Computed values

With BEEF-vdW, we obtain for AlAs$_{2}$B$_{6}$P$_{5}$ (space group R3m) a mean density of states in a window of roughly ±0.4 eV centred on E$_{F}$ of 0.127 states/eV per atom.
Calculations on Hf$_{2}$S$_{4}$Se$_{4}$SnZr (space group C2/m) with rVV10 yield a mean density of states in a window of roughly ±0.4 eV centred on E$_{F}$ of 0.228 states/eV per atom, an arithmetic mean of the Voigt and Reuss shear moduli of 18.77 GPa, an isotropic Young's modulus in the Voigt–Reuss–Hill (VRH) scheme of 47.90 GPa, a highest zone-center phonon frequency of the computed cell of 288.1 cm⁻¹, a mixing energy relative to Hf$_{2}$ZrSnSe$_{8}$ and Hf$_{2}$ZrSnS$_{8}$ in the C2/m structure of 9.265 meV per atom and a Poisson's ratio ν$_{H}$ in the Hill approximation of 0.276.
Calculations on CGeSi$_{4}$ (space group Cm) with WC yield a mean density of states in a window of roughly ±0.4 eV centred on E$_{F}$ of 0.131 states/eV per atom.
Calculations on Pb$_{7}$Pd$_{5}$ (space group I4mm) with optB88-vdW yield a mean density of states in a window of roughly ±0.4 eV centred on E$_{F}$ of 0.470 states/eV per atom.